ordered ZnTe0.5Se0.5 (No. 115) was studied in r2SCAN with spin–orbit coupling, where its Seebeck coefficient Sa of the undoped material at 900 K equals -413 μV K⁻¹ and its Sc (undoped, 900 K) equals -494 μV K⁻¹.